DFT results

| Crystal | Symmetry | System | Theory | Remark | a_iso(¹⁴N) [MHz] | ¹⁴N anisotropic hyperfine constant b (A∥ = a + 2b) [MHz] |
|---|---|---|---|---|---|---|
| beta-Si3N4 | P63/m | Si on N's site next to a vacancy of N, charge -1, spin 1/2, on the N site with 3 Si at a mean 1.74 Å and the N site with 3 Si at a mean 1.74 Å, about C1 symmetry, nucleus: N with 3 Si at 1.72 to 1.77 Å, 1.77 Å from the atom with the most spin | r2SCAN on HSE06 geometries | this charge is never the stable one; in a test radical the isotropic part was over 25% off the all-electron value | 20.3 | 3.32 |
| GaN | - | P replacing N neighboring interstitial H (P_N–H_i), charge 0, spin 1/2, about Cs symmetry, nucleus: N with 4 Ga at 1.94 to 1.96 Å, 4.93 Å from the atom with the most spin | r2SCAN on HSE06 geometries | this charge is never the stable one; in a test radical the isotropic part was over 25% off the all-electron value | 16.2 | 2.01 |